DFT results

Crystal & Symmetry & Case & Method & Remark & Result \\
\hline
baddeleyite (zirconia) & - & pair made of C replacing O and Sc replacing Zr, charge state +1, S = 1, O site with 3 Zr neighbors at 2.09 Å on average, approximate C1 symmetry & DFT-HSE06 & - & net spin on all the C atoms 1.20 electrons; net spin on all the O atoms 0.51 electrons; net spin on all the Sc atoms 0.08 electrons; net spin on all the Zr atoms 0.22 electrons \\
4H-SiC & P63mc & Re on Si's site, 4H polytype, charge 0, spin 1/2, on the hexagonal site of Si, about Cs symmetry & r2SCAN on HSE06 geometries & a mean over unlike nuclei or directions & net spin on all the C atoms 0.14 electrons; net spin on all the Re atoms 0.71 electrons; net spin on all the Si atoms 0.14 electrons \\
C & Fd-3m & Hg on C's site, charge -1, spin 1/2, about C3v symmetry & DD-PBE0 on HSE06 geometries & - & net spin on all the C atoms 0.84 electrons; net spin on all the Hg atoms 0.16 electrons \\